Simulation summary

## SiSn (Fmmm), neutral Si vacancy, 32-atom cell, Sn-rich
BEEF-vdW results
remark: doubtful: it includes the strain energy of another functional's geometry
defect formation enthalpy ΔHf: 0.8 eV

## Ba2AuCu (Fm-3m, cubic)
DFT-HSE06 results
computed band gap: 0.0 eV

## Rb2TeBr4I2 (I4/m, tetragonal)
PET-MAD-S 1.6+D3(BJ) (machine-learned potential) results
G_VRH: 4.82 GPa
E_VRH: 12.91 GPa
elastic stiffness constant C11: 22.37 GPa
elastic stiffness constant C12: 4.73 GPa
elastic stiffness constant C13: 10.72 GPa
elastic stiffness constant C33: 24.66 GPa

## RbKN4 (C2/m, monoclinic)
DFT (LDA) results
remark: doubtful: it includes the strain energy of another functional's geometry
formation enthalpy: -0.4 eV per atom

## Sc2TaNbGe2 (0 0 1) (P-4m2, tetragonal), 14.7 Å film
DFT-HSE06 results
remark: doubtful: it includes the strain energy of another functional's geometry
specific surface energy: 1.1 J/m²

## SrAg3Ga2 (C2/m, monoclinic)
DFT-HSE06 results
density of electronic states g(E) within roughly 0.4 eV on either side of the Fermi level: 0.382 states/eV per atom

## CaPt4Si2 (P4_2/mnm, tetragonal), substitutional Na impurity at the Ca site (Na_Ca), 1 in 4
SCAN results
remark: doubtful: it includes the strain energy of another functional's geometry
energy of substitution: 1.6 eV

## TiWO3 (1 0 0) (C2/m, monoclinic), 10.4 Å film
SCAN+rVV10 results
work function φ: 4.2 eV

## In3Ga2PSb4 (R3m)
MACE-MPA-0 (machine-learned potential) results
formation enthalpy: -0.1 eV per atom

## Mg2ZnAl3Sb3Te3 (Cm, monoclinic)
DFT-PBEsol results
average distance from Zn to its 4 nearest neighbors: 2.646 Å
average distance from Mg to its 4 nearest neighbors: 2.778 Å

## ZrCuGa (F-43m, cubic), substitutional Hf impurity at the Zr site (Hf_Zr), 1 in 8
DFT-r2SCAN results
cell length a: 5.951 Å
average of the 4 shortest interatomic distances from the doping site: 2.567 Å
volumetric strain based on volume per atom: -0.262 %

## BaCuBiSe3 (0 1 0) (P2_1/m, monoclinic), 10.4 Å film
r²SCAN+SOC results
computed band gap: 0.5 eV